First-principles data

crystal & space group & functional & remark & result \\
\hline
hexagonal CaCu$_2$Ge & P6$_3$/mmc & r²SCAN & - & color coordinate L* 76; CIELAB a* 5; b* coordinate in CIELAB colour space 11; chroma C* 12 \\
rhombohedral K$_4$NiBr$_6$ & R-3c & r2SCAN+U+rVV10 & - & size of the Br NMR quadrupolar coupling C$_Q$ 122 MHz; highest pure quadrupole resonance frequency of bromine 61.2 MHz \\
triclinic GdPSe$_3$S & P-1 & r2SCAN+rVV10 & - & main component V$_{zz}$ of the EFG tensor at Gd -8.14 ×10²¹ V/m²; gadolinium electric field gradient (EFG) asymmetry parameter 0.46; size of the Gd NMR quadrupolar coupling C$_Q$ 250 MHz; highest pure quadrupole resonance frequency of gadolinium 129 MHz; main component V$_{zz}$ of the EFG tensor at P -1.75 ×10²¹ V/m²; phosphorus electric field gradient (EFG) asymmetry parameter 0.37 \\
tetragonal ErSb$_2$O$_4$Cl & P4/mmm & HSE & 4f levels left out & calculated minimum vertical gap between the valence and conduction bands 2.46 eV; calculated fundamental gap including spin–orbit effects 1.73 eV; calculated direct gap E$_g$,dir with spin-orbit coupling included 2.44 eV \\
rhombohedral Li$_2$LaIO$_6$ & R-3 & r²SCAN & - & in-plane electron effective mass m*$_{ab}$ 1.8 m_0; electron m* (∥ c) 0.93 m_0 \\
monoclinic Ca$_3$AgZn & P2$_1$/m & r²SCAN & - & elastic stiffness C44 17.0 GPa; elastic stiffness C55 12.7 GPa; elastic stiffness C66 21.1 GPa; elastic stiffness C15 -0.2 GPa; elastic stiffness C25 4.3 GPa; elastic stiffness C35 -4.2 GPa \\
orthorhombic BaY$_2$CoO$_5$ & Pnma & HSE & - & calculated electronic band gap 3.66 eV \\
tetragonal RbSrI$_2$Cl & P4/mmm & r2SCAN+rVV10 & - & valence-band hole effective mass within the ab plane 0.93 m_0; effective mass of holes in the c direction 44 m_0 \\
SbAtBr2 & C2/m & r2SCAN+rVV10 shifted to the HSE06 gap & - & n(0) 2.67; high-frequency dielectric constant 7.11; refractive index at 589 nm 3.11; long-wavelength refractive-index anisotropy 0.332; Δn at 589 nm 0.633; photon energy at which the direct absorption coefficient reaches 1 μm⁻¹ 2.27 eV \\
rhombohedral Cr$_3$N$_2$ & R-3c & r²SCAN & - & color coordinate L* 78; CIELAB a* -1; b* coordinate in CIELAB colour space 4; chroma C* 4 \\
Zr5Zn3 & P4/mmm & r²SCAN & - & minimum Zr–Zn interatomic distance 2.88 angstrom \\
trigonal YMgPt$_2$Zn$_2$ & P-3m1 & r²SCAN & - & main component V$_{zz}$ of the EFG tensor at Y -3.90 ×10²¹ V/m²; yttrium electric field gradient (EFG) asymmetry parameter 0.00; main component V$_{zz}$ of the EFG tensor at Mg 0.28 ×10²¹ V/m²; magnesium electric field gradient (EFG) asymmetry parameter 0.00; size of the Mg NMR quadrupolar coupling C$_Q$ 1.35 MHz; highest pure quadrupole resonance frequency of magnesium 0.405 MHz \\
Ca3Ag2Ga2 & Pbcm & r²SCAN & - & density of electronic states at ε$_F$ 0.47 per eV per atom \\
monoclinic InMoO$_4$ & C2/c & r2SCAN+U & - & elastic stiffness C46 -13.2 GPa \\
tetragonal Sc$_3$Ru$_2$Rh & P4/mmm & r²SCAN & - & mean atoms-in-molecules (AIM) charge on Sc 1.51 e; mean atoms-in-molecules (AIM) charge on Ru -1.52 e; mean atoms-in-molecules (AIM) charge on Rh -1.47 e \\
Eu(NO3)(OH)2 & P21 & r2SCAN+rVV10 & - & Bader volume averaged over Eu sites 14.6 Å^3; Bader volume averaged over N sites 5.1 Å^3; Bader volume averaged over H sites 2.0 Å^3; Bader volume averaged over O sites 13.0 Å^3 \\